DFT results

PBEsol predicts that F$_4$KNaNi [I4mm] has a total magnetic moment per atom of 0.3 μB/atom.
LDA predicts that CoRu$_3$ [Pmm2] has a total magnetic moment per atom of 0.0 μB/atom.
PBE gives TmYAg2 [Fm-3m] (-1.5% biaxial strain in the (111) plane) a total magnetic moment per atom of 0.3 μB/atom.
r2SCAN gives CoMn$_2$MoO$_6$ [R3] a total magnetic moment per atom of 1.3 μB/atom.
PBE gives MnRh [Pm$\bar{3}$m] a total magnetic moment per atom of 2.0 μB/atom.
PBE+U gives Cr$_2$F$_{12}$Mn [I$\bar{4}$2d] a total magnetic moment per atom of 0.5 μB/atom.
r2SCAN predicts that CsF$_4$KNi [P4/mmm] has a total magnetic moment per atom of 0.0 μB/atom.
PBE predicts that a 2D form of Cl$_2$NiO$_2$Sn (uniaxial Δa/a$_0$ = +1.5%, with a the shortest lattice vector) (remark: doubtful: the k-mesh, or the interpolation on it, may be too coarse) has a total magnetic moment per atom of 0.3 μB/atom.
PBE predicts that AlCr$_6$Sn$_5$Zr [P$\bar{6}$m2] has a total magnetic moment per atom of 0.0 μB/atom.
PBE+U gives CaCr$_3$O$_{12}$V$_4$ [P$\bar{1}$] a total magnetic moment per atom of 0.8 μB/atom.
PBE predicts that CrFeO$_3$ [R$\bar{3}$] (-1.2% [0001] uniaxial strain) has a total magnetic moment per atom of 0.4 μB/atom.
r2SCAN predicts that TiNbCo4 [F-43m] (+1.5% biaxial strain in the (001) plane) has a total magnetic moment per atom of 0.9 μB/atom.
LDA predicts that MnNi$_3$Pt$_4$ [P4mm] has a total magnetic moment per atom of 0.7 μB/atom.
r2SCAN gives C$_3$CrMoTa [P3m1] ((0001) biaxial strain, ε = +2%) a total magnetic moment per atom of 0.3 μB/atom.
PBE gives Mn$_7$OsRu$_8$Sn$_8$ [I4/mmm] a total magnetic moment per atom of 0.1 μB/atom.
PBE gives BNi$_2$Y [P6$_2$22] a total magnetic moment per atom of 0.0 μB/atom.
TPSS gives cubic FeLaO$_3$ [Pm$\bar{3}$m] (at p = 2 GPa) a total magnetic moment per atom of 0.6 μB/atom. Measurements on FeLaO3 (orthorhombic perovskite, Pnma) at ambient pressure find a saturation moment per atom of 0.0088 μB (single crystal, in a saturating field, weak ferromagnetic moment of canted antiferromagnet, bulk).
r2SCAN gives BiNiSc [F$\bar{4}$3m] (using the YNiBi cell parameters) a total magnetic moment per atom of 0.0 μB/atom.
r2SCAN predicts that Co4B6O13 [I-43m] has a total magnetic moment per atom of 0.0 μB/atom.
WC predicts that CrMnTe2 [P4/mmm] has a total magnetic moment per atom of 2.1 μB/atom.
r2SCAN gives Mg$_2$MnSe$_3$ [C2/m] ((100) biaxial strain, ε = +2%) a total magnetic moment per atom of 0.0 μB/atom.
r2SCAN predicts that Ba4Pb3CrO12 [P2/m] has a total magnetic moment per atom of 0.1 μB/atom.
RPBE predicts that Ba2MnMoO6 [Fm-3m] (+1.5% biaxial strain in the (001) plane) has a total magnetic moment per atom of 0.4 μB/atom.
rVV10+U gives Sr2SnMnO6 [P-3m1] (remark: not the ground state) a total magnetic moment per atom of 0.3 μB/atom.